S₂Se₃Sn₃Te [P3m1] by LDA → DOS near EF (about ±0.2 eV) 0.169 states/eV per atom
Al₃GaIn₂Sr₂Zn₂ [C2] by PET-OMat-S (machine-learned potential) → lowest ω_opt(Γ) (< 0 if imaginary) 58.83 1/cm